Computed values

Within LAK, Pd2GeSi in Pmn21 is found to have a calculated band gap of 0.00 eV.
Within LDA, a (10-10) slab of TaVC2 in R-3m (5.2 Å thin film) is found to have a calculated band gap of 0.00 eV.
Within HSE06, Ga3InAl2As6 in Cm is found to have a calculated band gap of 1.45 eV.
Within PBEsol, Pt3S2Se4 in C2/m is found to have a calculated band gap of 0.00 eV.
Within r2SCAN+rVV10, WMoO6 in Pm is found to have a calculated band gap of 1.89 eV.
An isolated sheet of Mo2WS3Se3 in Cm (1-layer-thick film) was studied in PBEsol, where its calculated band gap equals 1.65 eV.
Within PBE+D3(BJ), chalcopyrite CGSe is found to have a calculated band gap of 0.30 eV. In the lab, it shows a band gap of 1.67 eV (chalcopyrite).
Within LDA, CrAsSe4 in P2/m is found to have a calculated band gap of 0.00 eV.